Simulation summary

PBEsol gives MgHfZrO5 (magnesium hafnium zirconium oxide) (space group Amm2, No. 38) an effective mass of electrons of 1.87 m_0.